Simulation summary

When gadolinium-doped wurtzite Al0.75Sc0.25N (4.17% of cation sites) (zero stress, one Al34Sc12Gd2N48 SQS supercell, coherent switching path through the planar layered-hexagonal structure) is calculated with r2SCAN meta-GGA (remark: the same calculation in r2SCAN+rVV10 missed its lab check; real films switch at far lower fields), the intrinsic Ec from the steepest slope of the path (forward) is 19.6 MV/cm and the intrinsic coercive field from the maximum slope of the switching path, backward is 19.0 MV/cm.

When wz-AlN:Zn,Si with 8.33% Zn and 8.33% Si as percentages of all cation sites ((0001) epitaxial film, biaxial strain of -1%, alloy modelled by one Al40Zn4Si4N48 SQS, spatially uniform P reversal passing through hexagonal BN-like layers) is calculated with DFT (PBEsol) (remark: the same calculation in r2SCAN+rVV10 missed its lab check; real films switch at far lower fields), the intrinsic Ec from the steepest slope of the path (forward) is 39.6 MV/cm and the intrinsic coercive field from the maximum slope of the switching path, backward is 40.1 MV/cm.

When B4-type AlN with 16.7% of its cation sites occupied by In, columnar dopant ordering along the c axis (zero stress, Al40In8N48 supercell, homogeneous polarization switching via the layered hexagonal phase) is calculated with DFT-LDA (remark: the same calculation in r2SCAN+rVV10 missed its lab check; real films switch at far lower fields), the intrinsic Ec from the steepest slope of the path (forward) is 35.2 MV/cm and the intrinsic coercive field from the maximum slope of the switching path, backward is 35.3 MV/cm.

When boron-doped wurtzite GaN (8.33% of cation sites) ((0001) epitaxial film, biaxial strain of -3%, alloy modelled by one Ga44B4N48 SQS, spatially uniform P reversal passing through hexagonal BN-like layers) is calculated with DFT (PBEsol) (remark: the same calculation in r2SCAN+rVV10 missed its lab check; real films switch at far lower fields), the intrinsic Ec from the steepest slope of the path (forward) is 56.3 MV/cm and the intrinsic coercive field from the maximum slope of the switching path, backward is 57.2 MV/cm.

When Pca2_1 ZrO2:Ta with 12.5% Ta and 3.12% charge-compensating vacancies, both on the cation sublattice (zero stress, single Zr27Ta4O64 SQS, homogeneous polarization switching via the tetragonal phase) is calculated with DFT (PBEsol) (remark: the same calculation in r2SCAN+rVV10 missed its lab check; real films switch at far lower fields), the intrinsic Ec from the steepest slope of the path (forward) is 7.9 MV/cm and the intrinsic coercive field from the maximum slope of the switching path, backward is 10.1 MV/cm.

We ran DFT (PBEsol) on magnesium-doped wurtzite ZnO (41.7% of cation sites) (zero stress, one Zn28Mg20O48 SQS supercell, coherent switching path through the planar layered-hexagonal structure) (remark: the same calculation in r2SCAN+rVV10 missed its lab check; real films switch at far lower fields) and found that its intrinsic Ec from the steepest slope of the path (forward) is 11.0 MV/cm and its intrinsic coercive field from the maximum slope of the switching path, backward is 11.1 MV/cm.

When lutetium-doped wurtzite Ga0.75Sc0.25N (12.5% of cation sites) (zero stress, one Ga30Sc12Lu6N48 SQS supercell, coherent switching path through the planar layered-hexagonal structure) is calculated with r2SCAN+rVV10 (remark: this method missed its lab check; real films switch at far lower fields), the intrinsic Ec from the steepest slope of the path (forward) is 17.6 MV/cm and the intrinsic coercive field from the maximum slope of the switching path, backward is 17.3 MV/cm.

When wurtzite AlN with La on 16.7% of the cation sites ((0001) film at +1% biaxial strain, one quasi-random Al40La8N48 cell, uniform polarization reversal through the layered hexagonal structure) is calculated with r2SCAN+rVV10 (remark: this method missed its lab check; real films switch at far lower fields), the intrinsic Ec from the steepest slope of the path (forward) is 36.5 MV/cm and the intrinsic coercive field from the maximum slope of the switching path, backward is 34.6 MV/cm.

We ran DFT (PBEsol) on Ti-doped polar orthorhombic HfO2 (Pca2₁) with Ti on 6.25% of cation sites ((001) film with εxx = εyy = -1% in the film plane, one Hf30Ti2O64 SQS supercell, homogeneous reversal via space group Pbcm, O atoms traversing the cation planes) (remark: the same calculation in r2SCAN+rVV10 missed its lab check; real films switch at far lower fields) and found that its intrinsic Ec from the steepest slope of the path (forward) is 18.5 MV/cm and its intrinsic coercive field from the maximum slope of the switching path, backward is 18.5 MV/cm.

We ran DFT (PBEsol) on polar orthorhombic (Pca21) ZrO2 with Y on 6.25% of the cation sites, Sc on 6.25% of the cation sites and compensating vacancies on 3.12% of the O sites (stress-free, one quasi-random Zr28Y2Sc2O62 cell, uniform polarization reversal with oxygen crossing the cation planes, through Pbcm) (remark: the same calculation in r2SCAN+rVV10 missed its lab check; a more distorted form of the stress-free polar phase is lower; real films switch at far lower fields) and found that its intrinsic Ec from the steepest slope of the path (forward) is 17.3 MV/cm and its intrinsic coercive field from the maximum slope of the switching path, backward is 17.2 MV/cm.

We ran DFT-LDA on Pca2_1 HfO2:W with 6.25% W and 3.12% charge-compensating vacancies, both on the cation sublattice (zero stress, single Hf29W2O64 SQS, homogeneous polarization switching via the tetragonal phase) (remark: the same calculation in r2SCAN+rVV10 missed its lab check; the tetragonal structure is distorted; real films switch at far lower fields) and found that its intrinsic Ec from the steepest slope of the path (forward) is 19.6 MV/cm and its intrinsic coercive field from the maximum slope of the switching path, backward is 15.2 MV/cm.

We ran r2SCAN+rVV10 on polar orthorhombic (Pca21) Hf0.25Zr0.75O2 (σ = 0, one Zr24Hf8O64 SQS supercell, coherent polarization reversal with polar/spacer layer exchange) (remark: this method missed its lab check; another path to the same state is lower; real films switch at far lower fields) and found that its intrinsic Ec from the steepest slope of the path (forward) is 17.1 MV/cm and its intrinsic coercive field from the maximum slope of the switching path, backward is 17.1 MV/cm.